{"compound": "4H-carborundum", "space_group": "P63mc, No. 186", "system": "complex of Cl at the C position and Ga at the Si position (Cl_{C}–Ga_{Si}), 4H polytype, charge -1, spin 1/2, on the hexagonal site of C and the hexagonal site of Si, about C1 symmetry, nucleus: Cl with 2 Si at 2.15 to 2.45 Å and 1 Ga at 2.32 Å, part of the defect, 2.45 Å from the atom with the most spin", "method": "r²SCAN on HSE06 geometries", "remark": "the isotropic part lacks core polarization; in a test radical the isotropic part was over 25% off the all-electron value", "isotropic ³⁵Cl hyperfine coupling a [MHz]": 16.4, "axial ³⁵Cl hyperfine coupling b (A∥ = a + 2b) [MHz]": 2.49}
{"compound": "monoclinic ZrO2", "space_group": "P21/c", "system": "Cl on O's site next to Sc on Zr's site, charge -1, spin 1/2, on the O site with 3 Zr at a mean 2.09 Å, about C1 symmetry, nucleus: Cl with 1 Sc at 2.40 Å, 2 Zr at 2.44 to 2.56 Å and 3 O at 2.69 to 2.74 Å, part of the defect, 2.44 Å from the atom with the most spin", "method": "PBEsol on HSE06 geometries", "remark": "the isotropic part lacks core polarization; in a test radical the isotropic part was over 25% off the all-electron value", "isotropic ³⁵Cl hyperfine coupling a [MHz]": -1.69, "axial ³⁵Cl hyperfine coupling b (A∥ = a + 2b) [MHz]": 0.42}
{"compound": "α-aluminium oxide", "space_group": "R-3c, No. 167", "system": "complex of Cl at the O position and Ge at the Al position (Cl_{O}–Ge_{Al}), charge +1, spin 1/2, about C1 symmetry, nucleus: Cl with 3 Al at 2.12 to 2.25 Å and 1 Ge at 2.38 Å, part of the defect, 2.38 Å from the atom with the most spin", "method": "DD-PBE0 on HSE06 geometries", "remark": "this charge is never the stable one; the isotropic part lacks core polarization", "isotropic ³⁵Cl hyperfine coupling a [MHz]": 40.4, "axial ³⁵Cl hyperfine coupling b (A∥ = a + 2b) [MHz]": 10.3}
{"compound": "beta-gallia", "system": "complex of Cl at the O position and N at the O position (Cl_{O}–N_{O}), charge +1, spin 1/2, on the O site with 3 Ga at a mean 1.91 Å and the O site with 3 Ga at a mean 1.87 Å, about C1 symmetry, nucleus: Cl with 3 Ga at 2.28 to 2.41 Å, part of the defect, 3.15 Å from the atom with the most spin", "method": "PBEsol on HSE06 geometries", "remark": "the isotropic part lacks core polarization; in a test radical the isotropic part was over 25% off the all-electron value", "isotropic ³⁵Cl hyperfine coupling a [MHz]": -0.56, "axial ³⁵Cl hyperfine coupling b (A∥ = a + 2b) [MHz]": 1.63}